Simulation summary

Cu$_2$HgSiS$_2$Te$_2$ (Fmm2, no. 42); HSE06; unit cell dimension a 8.264 Å; cell parameter along the b axis 8.372 Å; lattice constant c 11.03 Å; theoretical density 5.876 g/cm3; average nearest-neighbour interatomic distance 2.360 Å; mean nearest-neighbour (NN) distance of sulfur for a coordination number of 3 2.287 Å
InAl$_2$P$_2$Sb (I$\bar{4}$m2, no. 119), (100)-oriented surface, 8.2-Å-thick slab; PBEsol; ionisation energy 4.94 eV
Heusler TiPd$_2$Al, $\mathrm{Sc_{Ti}}$ center, 1 out of 8; r2SCAN; substitution energy E$_{sub}$ -0.90 eV
InGa2AlAs4 (Pmm2), Fe substituting for Ga (site 1 of 2), 1 in 8; PBEsol; substitution energy E$_{sub}$ 1.89 eV
TaMoSe$_4$ (Pm, no. 6); rVV10; V/N 21.9 Å³/atom
Cr3Si-type Mo$_3$Sn, $\mathrm{Cr_{Mo}}$ center, 1 out of 24; PBEsol; DOS within ~0.4 eV of E$_F$ 0.599 states/eV per atom
Heusler TiCo$_2$Al (Fm$\bar{3}$m, no. 225), $\mathrm{Hf_{Co}}$ center, 1 out of 16; r2SCAN (remark: doubtful); substitution energy E$_{sub}$ 2.87 eV
IrRhZnSn, (110) thin film, thickness ~9 Å, Co replacing the outermost Ir atoms; HSE06; calculated VBM–CBM gap 0.00 eV
FeCo$_4$ (R$\bar{3}$m, no. 166), (0001)-oriented surface, 12.0-Å-thick slab; PBEsol; calculated VBM–CBM gap 0.00 eV
SrGeSe$_3$ (C2/m, no. 12), $\mathrm{V_{Sr}}^{0}$ center, relative to the pure elements, supercell of 30 atoms; SevenNet-l3i5 (machine-learned potential); E$_{form}$ 4.67 eV
K$_2$TeCl$_4$I$_2$ (I4/mmm, no. 139); PBEsol; median optical excitation energy 4.459 eV
AgAs$_2$ (P2$_1$/c, no. 14), (001)-oriented surface, 11.6-Å-thick slab; r2SCAN; ionisation energy 4.89 eV